Ruddlesden-Popper distrontium titanate by DFT-r2SCAN -> total magnetic moment per atom 0.00 Bohr magnetons per atom
As₄FeNi (space group P2/m, no. 10) by DFT-r2SCAN -> total magnetic moment per atom 0.00 Bohr magnetons per atom
In₃S₄Ta (space group I4̄3m, no. 217) by DFT-HSE06 -> total magnetic moment per atom 0.00 Bohr magnetons per atom
SSe₃ (space group C2, no. 5) by r2SCAN+rVV10 -> total magnetic moment per atom 0.00 Bohr magnetons per atom
Mn₂N₄Sr (space group I422, no. 97) by DFT-r2SCAN -> total magnetic moment per atom 0.00 Bohr magnetons per atom
PtSeSn (space group Pca2₁, no. 29) by r2SCAN+rVV10 -> total magnetic moment per atom 0.00 Bohr magnetons per atom
AgHg₂InS₄ (space group I4̄2m, no. 121) by DFT-r2SCAN -> total magnetic moment per atom 0.00 Bohr magnetons per atom
AuRhZn₂ (space group Fm3̄m, no. 225) by DFT-r2SCAN -> total magnetic moment per atom 0.00 Bohr magnetons per atom
CsN₅Sc₂Zr₂ (space group R3̄m, no. 166) by DFT-r2SCAN -> total magnetic moment per atom 0.00 Bohr magnetons per atom
Ca4Al6O13 (space group I-43m) by DFT-HSE06 -> total magnetic moment per atom 0.00 Bohr magnetons per atom
Al₄As₂O₁₁ (space group P1̄, no. 2) by DFT-r2SCAN -> total magnetic moment per atom 0.00 Bohr magnetons per atom
ISbSc₂Zn (space group R3̄m, no. 166) by DFT-r2SCAN -> total magnetic moment per atom 0.00 Bohr magnetons per atom
Cu₂Mn₃NiO₈ (space group C2/m, no. 12) by r2SCAN+U -> total magnetic moment per atom 0.50 Bohr magnetons per atom; vs experiment: CuNi0.5Mn1.5O4 (alloy, spinel): saturation moment per atom = 0.45 μB (4.2 K)
BaCa₂Te₃ (space group P3̄m1, no. 164) by r2SCAN+rVV10 -> total magnetic moment per atom 0.00 Bohr magnetons per atom
BMn₃SnZr (space group P6/mmm, no. 191) by DFT-r2SCAN (remark: the magnetic order is undecided) -> total magnetic moment per atom 0.00 Bohr magnetons per atom
AgCl (space group P63/mmc) by r2SCAN+rVV10 -> total magnetic moment per atom 0.00 Bohr magnetons per atom